When cubic BaSnO3 is calculated with r2SCAN meta-GGA, the highest Γ-point phonon frequency of the simulation cell is 754.0 1/cm.

We ran r2SCAN meta-GGA on Br2 Cl2 Hg1 Na2 (Cmmm) and found that its highest Γ-point phonon frequency of the simulation cell is 197.8 1/cm.

When At8 Be1 Zn3 (C2) is calculated with rVV10, the highest Γ-point phonon frequency of the simulation cell is 363.5 1/cm and the mixing energy relative to BeAt2 and ZnAt2 in the Ibam structure is 4.854 meV atom⁻¹.

When Ge1 S1 Se1 Sn1 (Cm) is calculated with PET-MAD-S 1.6 (machine-learned potential), the highest Γ-point phonon frequency of the simulation cell is 241.7 1/cm.

We ran SevenNet-l3i5 (machine-learned potential) on Hf3 Pd1 (P4/mmm) and found that its highest Γ-point phonon frequency of the simulation cell is 141.4 1/cm.

When Ge2 Hf2 S1 Se1 (P4mm) is calculated with PET-OMat-S (machine-learned potential), the highest Γ-point phonon frequency of the simulation cell is 263.1 1/cm and the mixing energy relative to HfGeSe and HfGeS in the P4/nmm structure is 11.91 meV atom⁻¹.

When K3PbSe3 (C2/m) is calculated with DFT (PBEsol), the highest Γ-point phonon frequency of the simulation cell is 204.2 1/cm.

We ran r2SCAN meta-GGA on Bi3 Ge2 O10 Sb1 (P1) and found that its highest Γ-point phonon frequency of the simulation cell is 859.8 1/cm and its mixing energy relative to Bi2GeO5 and Sb2GeO5 in the Cmc21 structure is 3.250 meV atom⁻¹.

We ran vdW-DF-cx on Br1 Cl2 In1 (Cm) and found that its highest Γ-point phonon frequency of the simulation cell is 265.4 1/cm.

When Ge2 Pt1 Y1 Zn1 (F222) is calculated with PET-OMat-S (machine-learned potential), the highest Γ-point phonon frequency of the simulation cell is 270.6 1/cm.

We ran r2SCAN meta-GGA on Rb2LaBiTeS3 (Pm) and found that its highest Γ-point phonon frequency of the simulation cell is 243.7 1/cm and its mixing energy relative to Rb2LaBiTe4 and Rb2LaBiS4 in the P2/m structure is 12.94 meV atom⁻¹.

When chalcopyrite ZnGeAs2 is calculated with PET-OMAD-S (machine-learned potential), the highest Γ-point phonon frequency of the simulation cell is 266.1 1/cm.